Compound  Space group  Case  Method  Result
SrNi12  I4/mmm  double counting: fixed, kelvin: 600  PBEsol+DMFT at 600 K with a fixed double counting, paramagnetic  paramagnetic DMFT band gap 0.0 eV; effective mass enhancement from dynamical mean-field theory 2.5; DMFT Sommerfeld coefficient per mole of formula units 213.1 mJ/(mol K²); largest long-time local moment (z component, paramagnetic DMFT) 0.4 μ_B; max. local √⟨m_z²⟩ (DMFT) 1.03 μ_B
Ba2VO4  I4/mmm  u: 7.0, double counting: following, kelvin: 600  PBEsol+DMFT at 600 K with U = 7 eV, paramagnetic  paramagnetic DMFT band gap 0.4 eV; largest long-time local moment (z component, paramagnetic DMFT) 1.0 μ_B; max. local √⟨m_z²⟩ (DMFT) 1.55 μ_B
KCo4O8  I4/m  double counting: following, kelvin: 600  PBEsol+DMFT at 600 K, paramagnetic  paramagnetic DMFT band gap 0.0 eV; effective mass enhancement from dynamical mean-field theory 1.9; DMFT Sommerfeld coefficient per mole of formula units 98.6 mJ/(mol K²); largest long-time local moment (z component, paramagnetic DMFT) 0.5 μ_B; max. local √⟨m_z²⟩ (DMFT) 1.46 μ_B
LiV2O4  Fd-3m  double counting: following, kelvin: 600  PBEsol+DMFT at 600 K, paramagnetic  paramagnetic DMFT band gap 0.0 eV